| crystal | case | functional | remark | result |
|---|---|---|---|---|
| amorphous phase of In-Ga-Zn-O with 4:1:1 cation stoichiometry | O atom (bonded to 3 In and 1 Ga; 2.57 Å from the defect) at interstitial H (charge +1; as a hydroxyl; nearest metals Zn at 2.3 Å, In at 2.6 Å, Ga at 2.7 Å, In at 2.7 Å and In at 2.9 Å) | LAK on r²SCAN geometries | such values missed their lab check; a learned potential made the glass; includes a lasting rearrangement of the glass | quadrupole coupling C_Q of ¹⁷O -2.19 MHz |
| 4H-SiC:Ga (P63mc, 1.56% of C sites, [Ga] = 7.6×10²⁰ cm⁻³) | ordered array of neutral impurities on hexagonal (h) sites, 4 nearest-neighbor Si, pure host's r2SCAN lattice, local symmetry 3m, spin-orbit coupling neglected | TASK on r²SCAN geometries | not checked against measurements; another form is close in energy, and other methods may prefer it; one dopant per cell can't show mixed charge states | number of free carriers per dopant in the host's bands 0.00 |
| amorphous phase of In-Ga-Zn-O with 2:2:1 cation stoichiometry | O atom (bonded to 2 In and 2 Ga; to 2 In and 1 Ga without the defect; 2.44 Å from the defect) at interstitial H (charge -1; as H on metal; nearest metals Ga at 1.8 Å, In at 2.0 Å, In at 2.7 Å, In at 3.0 Å and Ga at 3.0 Å) | HSE06 on r²SCAN geometries | such values missed their lab check; a learned potential made the glass; usually not the lowest form at this charge | quadrupole coupling C_Q of ¹⁷O 2.85 MHz |
| loss of one O atom from adsorbed O3 to the Rh(111) surface, leaving O2* and O*, at a chlorine precoverage of 4.0 atoms per nm² | slab cell with a surface area of 1.01 nm² | RPBE//rev-vdW-DF2 | not checked against measurements; an adsorbed state may be short-lived; it may split as it lands | reaction energy (each species adsorbed separately) -2.14 eV |